Within rev-vdW-DF2 on r2SCAN+rVV10 geometries, the reaction Si-O + H2S → Si-SH + H-O of one molecule with one Si-O bond in fluorosilicate glass (SiOF) with 7 atomic percent fluorine (model composition Si₃₆F₈O₆₈) (at one 1.59 Å bond picked as typical, with the attacked Si bonded to 1 F and 3 O, and the leaving O to 2 Si at an angle of 153° to the bond) (remark: barely checked against measurements; the glass is a bond-switching model; probably about 0.2 eV too low, to judge by coupled cluster on molecules; the attacked bond doesn't fully break) is found to have a reaction barrier measured from the free molecule and the empty glass of 1.85 eV and an energy barrier relative to the most stable pre-reaction complex at the bond of 2.10 eV.

Within optB86b-vdW, an antiparallel bilayer of WS2 on MoS2 sliding from AbA BaB to AbA CbC stacking (stacking written from the bottom layer up, anion sites capitalized, lattice mismatch fully accommodated by strain) (remark: not checked against measurements; this method probably binds layers somewhat too strongly) is found to have an interlayer E_bind for AbA BaB stacking of 25.12 meV/Å², a sliding energy barrier from AbA BaB stacking of 21.91 meV per unit cell, an areal energy barrier for lateral sliding out of the AbA BaB stacking order of 2.526 meV/Å² and a sliding barrier ΔE from the AbA CbC state of 5.24 meV per unit cell.

The reaction O-H* + O-Ga(NMe2)2* → (O)2Ga(NMe2)* + HNMe2 (later ligand exchange; following O-H* + Ga(NMe2)3 → O-Ga(NMe2)2* + HNMe2; the grafted Ga is bonded to one O and one OH of the surface) on amorphous SiO₂ with a surface OH density of 4.1 nm⁻² (slab area 1.45 nm² per cell) was studied in RPBE//r2SCAN+rVV10 (remark: not checked against measurements; one patch of a glass that a learned potential made; the starting surface has a lower form), where its energy of the separated products relative to the initial state equals 1.50 eV, its energy of reaction to the separated products at the best site found equals -0.11 eV, its reaction energy to the bound products, pre-desorption equals -0.06 eV and its desorption energy of the gaseous byproduct equals 1.56 eV.

Within r2SCAN, an O vacancy near an interface of the ZrO₂/SiO₂/Si(001) stack (2.3 Å into the amorphous SiO2 from interface 3, the second interface of SiO2 with ZrO2, at a site bonded to 2 Si, Fermi level at the VBM of Si, against O2 molecules) (remark: one site in one model; includes a wider rearrangement of the stack; not converged with the cell's size; not checked against measurements) is found to have an E_f (q = +2) of 6.55 eV.